First-principles data

We ran DFT-r2SCAN on PdAu6Zn8 (R-3, no. 148) and found that its Fermi-level density of states is 0.31 per eV per atom.